First-principles data

monocalcium gallate (P2_1/m) / r2SCAN meta-GGA / crystal density: 5.11 g/cc / energy relative to the most stable decomposition products: 26 meV/atom / cohesive energy Ec: 5.17 eV per atom
Lu2OF4 (P4_2/m) / r2SCAN meta-GGA / crystal density: 7.89 g/cc / energy relative to the most stable decomposition products: 145 meV/atom / cohesive energy Ec: 6.30 eV per atom
NbPt (P4/nmm) / r2SCAN meta-GGA / crystal density: 14.46 g/cc / energy relative to the most stable decomposition products: 251 meV/atom / cohesive energy Ec: 6.51 eV per atom / D(EF): 0.63 per eV per atom
LuHfTaNbC4 (P2/m) / r2SCAN meta-GGA / crystal density: 11.57 g/cc / energy relative to the most stable decomposition products: 4 meV/atom / cohesive energy Ec: 7.74 eV per atom / D(EF): 0.21 per eV per atom
Al3Mo8N16 (P6_3/mmc) / r2SCAN meta-GGA / crystal density: 6.96 g/cc / energy relative to the most stable decomposition products: 66 meV/atom / cohesive energy Ec: 5.59 eV per atom / D(EF): 0.23 per eV per atom
TiMo2B2 (P4/mbm) / r2SCAN meta-GGA / crystal density: 7.72 g/cc / energy relative to the most stable decomposition products: 4 meV/atom / cohesive energy Ec: 6.33 eV per atom / D(EF): 0.21 per eV per atom
KNaCa2Gd4Al2Ti2O16 (Cmm2) / r2SCAN meta-GGA / crystal density: 5.65 g/cc / energy relative to the most stable decomposition products: 24 meV/atom / cohesive energy Ec: 6.35 eV per atom
CuAl2-type iron digermanide / r2SCAN meta-GGA / crystal density: 7.77 g/cc / energy relative to the most stable decomposition products: 127 meV/atom / cohesive energy Ec: 4.04 eV per atom / D(EF): 0.15 per eV per atom [experiment: density = 7.7 g/cm³ (tetragonal)]
K2Hf2Se5 (Cmc2_1) / r2SCAN meta-GGA / crystal density: 5.28 g/cc / energy relative to the most stable decomposition products: 75 meV/atom / cohesive energy Ec: 4.50 eV per atom
Nb5Pd4Au6 (P42/n) / r2SCAN meta-GGA / crystal density: 13.63 g/cc / energy relative to the most stable decomposition products: 61 meV/atom / cohesive energy Ec: 4.85 eV per atom / D(EF): 0.35 per eV per atom
LaMg2P2 (P-3m1) / r2SCAN meta-GGA / crystal density: 3.71 g/cc / energy relative to the most stable decomposition products: -12 meV/atom / cohesive energy Ec: 3.98 eV per atom / D(EF): 0.33 per eV per atom
Pd2CuB (Pnma) / r2SCAN meta-GGA / crystal density: 10.00 g/cc / energy relative to the most stable decomposition products: 68 meV/atom / cohesive energy Ec: 4.72 eV per atom / D(EF): 0.36 per eV per atom
Mg6Zr2C (P-3m1) / r2SCAN meta-GGA / crystal density: 2.97 g/cc / energy relative to the most stable decomposition products: 22 meV/atom / cohesive energy Ec: 3.48 eV per atom / D(EF): 0.44 per eV per atom
BeSc2S4 (Pnma) / r2SCAN meta-GGA / crystal density: 2.76 g/cc / energy relative to the most stable decomposition products: 29 meV/atom / cohesive energy Ec: 5.27 eV per atom
PrPt2 (Fd-3m) / r2SCAN meta-GGA / crystal density: 14.92 g/cc / energy relative to the most stable decomposition products: -56 meV/atom / D(EF): 0.26 per eV per atom
ordered GaAs0.25P0.75 (P-43m) / r2SCAN meta-GGA / crystal density: 4.45 g/cc / energy relative to the most stable decomposition products: 6 meV/atom / cohesive energy Ec: 3.55 eV per atom